Computed values

[PBEsol ΔSCF on r2SCAN+rVV10 geometries] dried amorphous SiO₂ surface with strained, exposed Si and a free OH density of 1.4 nm⁻², C atom (bonded to 2 H and 2 C) of intact adsorbed (3-aminopropyl)triethoxysilane, 0.69 nm⁻² coverage (remark: not checked against measurements; one small patch, and a learned potential made the glass; the surface is metastable, as it has a lower form): core-level C 1s binding-energy shift (relative to C bonded to 2 H and 2 C in gaseous APTES) = 0.76 eV